Q: What does PBEsol give for GaIn$_2$Lu$_2$N$_5$ (R$\bar{3}$m)?
A: The m$_e$* is 0.14 m₀.

Task: estimate the r2SCAN+rVV10 result for In$_4$CuNi (P4/mmm).
Answer: DOS within ~0.2 eV of E$_F$ 0.334 states/eV per atom

Task: estimate the LDA result for HgAg$_2$GeSe$_2$Te$_2$ (Fmm2).
Answer: theoretical band gap 0.00 eV

Q: What does PET-OMAD-S (machine-learned potential) give for AlNiPtCo$_2$Si (I2$_1$2$_1$2$_1$) (-1% biaxial strain in the (100) plane) (remark: without LO-TO splitting)?
A: The maximum zone-center phonon frequency (no LO-TO splitting) is 444 1/cm.

Q: What does r2SCAN give for Al$_3$In$_4$NP$_6$ (R3m)?
A: The crystallographic density D$_x$ is 3.997 g/cc, the average distance from each atom to its closest neighbor is 2.378 Å, the a-axis length is 3.949 Å, the c is 68.31 Å and the average distance from the In site to its first coordination shell is 2.476 Å.

Task: estimate the r2SCAN result for Sn$_2$ZrHfSe$_8$ (I$\bar{4}$m2).
Answer: volume 27.6 Å³/atom

Task: estimate the r2SCAN result for MgPSe (Pmn21).
Answer: DOS within ~0.2 eV of E$_F$ 0.338 states/eV per atom, Drude plasma energy ħω_p averaged over directions 3.311 eV and bulk resistivity × MFP, directional mean 26.82 10⁻¹⁶ Ω m²

Task: estimate the SCAN+rVV10 result for RuVNbC (P$\bar{6}$m2).
Answer: volume 12.4 Å³/atom

Q: What does SG4 give for V$_2$H (I4$_1$/amd)?
A: The volume is 9.4 Å³/atom.

Task: estimate the PBEsol result for ZnPdPt (I4mm).
Answer: DOS within ~0.2 eV of E$_F$ 0.378 states/eV per atom, mean Fermi velocity ⟨v$_F$⟩ 8.037 10⁵ m/s, Voigt–Reuss–Hill shear modulus 65.97 GPa, E$_{Hill}$ 178.7 GPa, C$_{11}$ 306.2 GPa and C$_{12}$ 123.4 GPa

Q: What does HISS+SOC give for LiSrAs (P$\bar{6}$m2)?
A: The theoretical minimum direct band gap is 1.774 eV, the hole effective mass m$_h$* harmonically averaged over directions is 0.478 m₀, the Voigt–Reuss–Hill shear modulus is 30.27 GPa, the E$_{Hill}$ is 73.17 GPa, the C$_{11}$ is 99.72 GPa and the C$_{12}$ is 24.02 GPa.

Task: estimate the r2SCAN+rVV10 result for SnCuAuMg (F$\bar{4}$3m) (on the lattice of MgNiCuSn).
Answer: DOS within ~0.2 eV of E$_F$ 0.203 states/eV per atom, mean Fermi velocity ⟨v$_F$⟩ 10.70 10⁵ m/s, Drude plasma energy ħω_p averaged over directions 6.513 eV and bulk resistivity × MFP, directional mean 13.55 10⁻¹⁶ Ω m²

Task: estimate the PBEsol result for Au3Al2GaSe6 (C2/m) (remark: doubtful).
Answer: hole effective mass m$_h$* harmonically averaged over directions 0.476 m₀

Task: estimate the LDA result for zinc blende BP (F$\bar{4}$3m) (+2% uniaxial strain along [110]).
Answer: strain energy 5.274 meV atom⁻¹ and uniaxial stress (tension positive) 7.226 GPa

Task: estimate the PBEsol+SOC result for Na3MnH6 (R-3) (-3.6% biaxial strain in the (11-20) plane).
Answer: maximum atom-resolved spin moment 2.087 μB and largest orbital moment magnitude on any atom 0.074 μB

Task: estimate the r2SCAN result for Zn$_2$Cd$_4$Se$_5$Te (P3m1) (at 0.5 GPa).
Answer: volume 27.5 Å³/atom

Q: What does LDA give for Sn$_3$CdPb$_2$S$_6$ (C2/m)?
A: The theoretical minimum direct band gap is 0.260 eV.

Task: estimate the HSE06 result for BiBaSe$_3$ (C2/m).
Answer: a-axis length 16.00 Å, unit-cell parameter b 5.783 Å, c 8.094 Å, crystallographic density D$_x$ 5.512 g/cc, average distance from each atom to its closest neighbor 2.768 Å and cell angle beta (conventional cell) 110.3 °

Task: estimate the PBEsol result for Hg4CdS5 (I-4m2) (remark: without LO-TO splitting).
Answer: maximum zone-center phonon frequency (no LO-TO splitting) 273 1/cm

Task: estimate the r2SCAN result for V2TiWS8 (Pmm2).
Answer: DOS within ~0.4 eV of E$_F$ 0.346 states/eV per atom, DOS spin polarization near E$_F$ 26.54 % and maximum atom-resolved spin moment 0.875 μB

Q: What does WC give for Sr$_2$LiPO (P4/mmm) (remark: doubtful: it includes the strain energy of another functional's geometry)?
A: The E$_{form}$ is -1.66 eV per atom.

Q: What does AM05 give for CrHfC (P3m1)?
A: The DOS within ~0.2 eV of E$_F$ is 0.950 states/eV per atom, the mean Fermi velocity ⟨v$_F$⟩ is 1.981 10⁵ m/s, the DOS spin polarization near E$_F$ is -19.74 % and the maximum atom-resolved spin moment is 0.626 μB.

Q: What does PET-OMAD-S (machine-learned potential) give for LiHfRhSi (F-43m) (remark: without LO-TO splitting)?
A: The maximum zone-center phonon frequency (no LO-TO splitting) is 419 1/cm.

Task: estimate the rSCAN result for MoW$_2$Si$_2$C$_5$ (P3m1) (remark: doubtful: it includes the strain energy of another functional's geometry).
Answer: E$_{form}$ 0.28 eV per atom